First-principles data

AlGa2P2As (space group Cm, No. 8) was studied in r²SCAN+D4 (remark: doubtful: it includes the strain energy of another functional's geometry), where its ΔEf equals -0.56 eV atom⁻¹.

Within WC, SnCdTl2Te3Se (space group Cm, No. 8) (remark: doubtful: it includes the strain energy of another functional's geometry) is found to have a ΔEf of -0.23 eV atom⁻¹.

Within PBEsol, RhTi3Hf2 (space group R-3m, No. 166) is found to have a ΔEf of -0.36 eV atom⁻¹.

Al2RhZr (space group P4/mmm, No. 123) was studied in HSE06 (remark: doubtful: it includes the strain energy of another functional's geometry), where its ΔEf equals -0.73 eV atom⁻¹.

InCu2Sr2 (space group Immm, No. 71) was studied in HSE06, where its ΔEf equals -0.22 eV atom⁻¹.

W3Ta2Hf (space group P-3m1, No. 164) was studied in PBEsol, where its ΔEf equals 0.03 eV atom⁻¹.

HfAg2Cs2S4 (space group C222, No. 21) was studied in rSCAN (remark: doubtful: it includes the strain energy of another functional's geometry), where its ΔEf equals -1.23 eV atom⁻¹.

Within HSE06, Ti3S4Te2 (space group P-3m1, No. 164) (remark: doubtful: it includes the strain energy of another functional's geometry) is found to have a ΔEf of -1.24 eV atom⁻¹.

CdLaMg2P3 (space group P63/mmc, No. 194) was studied in PET-MAD-S 1.6 (machine-learned potential), where its ΔEf equals -0.96 eV atom⁻¹.

Lu4Pt4AlGa (space group C2/m) was studied in HSE06, where its ΔEf equals -1.28 eV atom⁻¹.

Ni4Pt2PdCoGe2Si2 (space group I4mm, No. 107) was studied in PBEsol, where its ΔEf equals -0.52 eV atom⁻¹.

Within HSE06, Sn2Sb2Se5 (space group Cm, No. 8) is found to have a ΔEf of -0.29 eV atom⁻¹. Experimentally, Sn2Sb2Se5 (phase not stated) has a formation enthalpy of -338.6 kJ/mol (298 K, EMF).

Within HSE06, Al2NiMo (space group P4mm, No. 99) (remark: doubtful: it includes the strain energy of another functional's geometry) is found to have a ΔEf of -0.13 eV atom⁻¹.

Ba2Pb3SnS6 (space group C2) was studied in PET-MAD-S 1.6 (machine-learned potential), where its ΔEf equals -1.24 eV atom⁻¹.

Within PBEsol, LuGeS (space group P4/nmm, No. 129) is found to have a ΔEf of -1.36 eV atom⁻¹.

MnW2Se4Te2 (space group P3m1, No. 156) was studied in r²SCAN (remark: not the ground state; doubtful: it includes the strain energy of another functional's geometry), where its ΔEf equals -0.43 eV atom⁻¹.